crystal & symmetry & system & method & remark & result & expt. \\
\hline
NaInSe2 & P-3m1, no. 164 & - & DFT-r2SCAN & - & unit-cell edge length a 3.981 Å; unit-cell edge length c 7.042 Å; theoretical density 5.081 g/cm³; mean nearest-neighbour (NN) spacing 2.838 Å & - \\
ThCr2Si2-type LaCo2P2 & I4/mmm, no. 139 & at 4 GPa & DFT-r2SCAN & - & lowest ω_opt(Γ) (< 0 if imaginary) 128.2 cm-1 & - \\
In4AlGaN6 & Pm, no. 6 & -1% uniaxial strain along [100] & DFT-r2SCAN & - & lowest ω_opt(Γ) (< 0 if imaginary) 79.80 cm-1 & - \\
Ga3BN2P2 & P-4m2 & - & RPA@r²SCAN & - & ΔE_f -0.39 eV/atom & - \\
NbIrLi & P-62m, no. 189 & on the lattice of NbIrZn & DFT-PBEsol & doubtful & near-Fermi-level density of states (DOS, window half-width ≈ 0.2 eV) 0.807 states/eV per atom & - \\
PbTaO3 & Pm-3m, no. 221 & - & DFT-PBEsol & - & bulk modulus B_0 206 GPa & - \\
LaInSi & P6_3/mmc, no. 194 & - & DFT-r2SCAN & without LO-TO splitting & highest phonon wavenumber at q = 0 (without LO–TO splitting) 313 cm-1 & - \\
V2GaC MAX phase & - & +1.5% biaxial strain in the (0001) plane & DFT-r2SCAN & - & unit-cell edge length a 2.961 Å; unit-cell edge length c 12.64 Å; theoretical density 6.355 g/cm³; mean nearest-neighbour (NN) spacing 2.189 Å; min. Ga–1NN distance 2.693 Å; largest Ga–ligand distance in the first coordination shell 2.961 Å & unstrained V2GaC (MAX phase, P63/mmc): a = 2.93, c = 12.84 Å; unstrained V2GaC (P63/mmc): density = 6.39 g/cm³ (theoretical density from lattice parameters) \\
zinc-blende cadmium selenide & - & -3% biaxial strain in the (110) plane & DFT-PBEsol & - & strain energy 11.90 meV/atom; half-trace of the in-plane stress tensor (compression negative) -2.227 GPa & - \\
Na2SnTeO6 & R3, no. 146 & -1% uniaxial strain along [0001] & DFT-HSE06 & - & calculated direct band gap 4.543 eV & - \\
LaIr3Ge2 & P6/mmm, no. 191 & - & DFT-PBEsol & - & near-Fermi-level density of states (DOS, window half-width ≈ 0.2 eV) 0.329 states/eV per atom; Drude plasma energy ħω_p averaged over directions 4.977 eV; unscreened plasma energy in the basal plane 2.700 eV; ħω_p,c 7.728 eV; directionally averaged resistivity–mean free path product 15.90 10⁻¹⁶ Ω m²; in-plane ρλ product 42.11 10⁻¹⁶ Ω m² & - \\
Zr3Ti3MnCo2Pd3 & Cmm2, no. 35 & - & AM05 & doubtful: it includes the strain energy of another functional's geometry & mixing energy relative to ZrTiCoPd and ZrTiMnPd in the P4mm structure 5.845 meV/atom & - \\
AgCuHgSiS4 & I-4, no. 82 & - & PET-MAD-S 1.6 (machine-learned potential) & - & atomic volume 20.8 Å3/atom & - \\
LiBeP & P4/nmm, no. 129 & +1.5% uniaxial strain along [001] & PET-OMAD-S (machine-learned potential) & - & strain energy 0.941 meV/atom; tension-positive uniaxial stress 1.581 GPa & - \\
Au5In & P-62m, no. 189 & - & PET-MAD-S 1.6 (machine-learned potential) & - & lowest ω_opt(Γ) (< 0 if imaginary) 43.22 cm-1 & - \\
SnHfSiGeO7 & P1, no. 1 & - & HSE06+BSE & - & refractive index n at 589 nm with electron-hole interaction 2.197 & - \\